DFT results

ordered In₀.₅Ga₀.₂₅Al₀.₂₅P (#156), (11-20)-oriented surface, 6.1 Å thick film by GGA-PBE -> mean nearest-neighbour distance 2.425 Å, z_max − z_min of the slab's atomic positions 4.696 Å, minimum distance between any two atoms 2.317 Å
ordered W₀.₅Mo₀.₅Se₂ (#187), point defect Se_W⁰, calculated in a cell of 24 atoms by r2SCAN+D3(BJ) (remark: doubtful) -> total magnetization of the cell 0.126 Bohr magnetons, largest on-site spin moment 0.089 Bohr magnetons
YTiGe (P4/nmm), (100) surface, 4.0 Å film by GGA-PBEsol -> D(E) averaged from about 0.2 eV below to about 0.2 eV above E_F 1.795 states/eV per atom
ordered AlP₀.₂₅As₀.₅Sb₀.₂₅ (#25), point defect V_Sb⁰, calculated in a cell of 32 atoms by mBJ -> total magnetization of the cell 1 Bohr magnetons
CuNi₁₁Al₄ (#221) by EAM (force field) -> bulk modulus K 110 GPa
ordered Sn₀.₅Ge₀.₁Si₀.₄ (#8), point defect Geᵢ⁰, calculated in a cell of 30 atoms by r²SCAN -> D(E) averaged from about 0.4 eV below to about 0.4 eV above E_F 0.319 states/eV per atom
LiAg₂Cd (#225), (1 1 0)-oriented surface, 9.1 Å thick film by r²SCAN (remark: doubtful: it includes the strain energy of another functional's geometry) -> γ_surf 0.8 J m⁻²
LaGaTe3 (P3m1), sheet, 1 layer by PET-MAD-S 1.6+D3(BJ) (machine-learned potential) -> cleavage energy E_cl 0.4 J m⁻²
dicesium trisulfide (Cs₂S₃) (#36), (1 0 0)-oriented surface, 11.7 Å thick film by vdW-DF-C09 -> E_vac − E_CBM 2.4 eV
TiCo (#221), (1 1 0)-oriented surface, 10.4 Å thick film by GGA-PBEsol -> WF 4.2 eV
NaInF4 (R-3m) by HSE06@PBE -> calculated largest gap near E_F 6.314 eV, calculated energy gap between occupied and unoccupied states 6.314 eV
RuBr3 (P63/mcm), neutral Ru interstitial, under +1.2% of biaxial strain in the (0001) plane, 24-atom cell, Br-rich by PW91 (remark: doubtful: it includes the strain energy of another functional's geometry) -> defect formation energy 4.1 eV
Pt3Pd2Ni3Si4 (Pm) by GGA-PBE -> D(E) averaged from about 0.4 eV below to about 0.4 eV above E_F 0.212 states/eV per atom
Cr₃AlO₄Cl₄, point defect V_O⁰ (next to 4 Cr) in a sheet, calculated in a cell of 24 atoms by GGA-PBE (remark: doubtful) -> valence band maximum below the vacuum level 5.7 eV
quartz (silica) (#154), (0001)-oriented surface, 7.3 Å thick film by GGA-PBEsol -> E_vac − E_CBM 4.9 eV [lab value: SiO2 (amorphous): electron affinity 0.9 eV (300 K, approximate)]
NaYBi (#139), (1 0 0)-oriented surface, 9.6 Å thick film by GGA-PBE -> D(E) averaged from about 0.2 eV below to about 0.2 eV above E_F 0.786 states/eV per atom
niobium disilicide (NbSi₂), (0001) slab, ~13 Å thick, outermost Nb replaced by Ta by LDA -> WF 4.5 eV
FeCo3Si4 (R3) by revPBE -> largest on-site spin moment 0.397 Bohr magnetons
In₃As₂Sb (#119), point defect Si_Sb, substitution level 1/5 by GGA-PBE -> cell length a 4.436 Å, lattice parameter c 19.10 Å, avg. dopant–NN distance (4 neighbors) 2.617 Å, per-atom volume change ΔV/V_0 -1.802 %
ordered Hf₀.₅Ti₀.₅O₂ (#12), (1 0 0)-oriented surface, 10.1 Å thick film by GGA-PBEsol -> calculated smallest direct gap 2.601 eV
B2 nickel monoaluminide (#221), (1 1 0)-oriented surface, 10.2 Å thick film by GGA-PBE -> γ_surf 1.6 J m⁻²
lithium oxide (Li₂O) (#225), (1 1 0)-oriented surface, 11.5 Å thick film by GGA-PBEsol (remark: doubtful: it includes the strain energy of another functional's geometry) -> γ_surf 1.0 J m⁻²
barium tungstate (BaWO₄) (#141), (1 1 0)-oriented surface, 5.7 Å thick film by GGA-PBEsol -> valence band maximum below the vacuum level 7.1 eV
B27 titanium monosilicide, (0 1 0)-oriented surface, 9.1 Å thick film by GGA-PBEsol -> total density of states (TDOS) at E_F 0.445 states/eV per atom